{"formula": "WMn", "sg": "Cmmm", "xc": "PBE", "density of states within about 0.2 eV of the Fermi level [states/eV per atom]": 0.772, "mean Fermi velocity [10⁵ m/s]": 4.944, "spin polarisation near the Fermi level [%]": 35.42, "largest spin moment on one atom [μB]": 1.664}
{"formula": "rhombohedral Ga7AlN2As6", "sg": "R3", "xc": "GFN1-xTB (tight binding)", "shear modulus (Hill average) [GPa]": 33.43, "Young's modulus (Hill average) [GPa]": 85.23, "elastic constant C11 [GPa]": 113.0, "elastic constant C12 [GPa]": 51.35, "elastic constant C13 [GPa]": 34.42, "elastic constant C33 [GPa]": 103.8}
{"formula": "rhombohedral In2GaAlS6", "sg": "R3", "case": "pressurized to 1 GPa", "xc": "PBE", "calculated smallest direct gap [eV]": 0.912}
{"formula": "orthorhombic EuCdGeSe4", "sg": "Ama2", "xc": "PBE+U", "volume [Å³ per atom]": 28.8}
{"formula": "rock-salt lithium bromide", "sg": "Fm-3m", "xc": "PBE", "calculated band gap [eV]": 4.80, "experiment": "band gap 7.6 eV (rock salt, mostly low-temperature values)"}
{"formula": "rhombohedral MgNiTi2O6", "sg": "R3", "case": "pressurized to 5 GPa", "xc": "vdW-DF-C09", "magnetic moment [μB per atom]": 0.20}
{"formula": "wurtzite BeO", "sg": "P63mc", "case": "+1% uniaxial strain along [11-20]", "xc": "HSE06@PBE", "calculated smallest direct gap [eV]": 9.423, "experiment": "unstrained BeO (bromellite, P63mc): band gap 10.2 eV"}
{"formula": "monoclinic La4AgGaO8", "sg": "C2/m", "xc": "SevenNet-0+D3(BJ) (machine-learned potential)", "formation energy [eV per atom]": -2.78}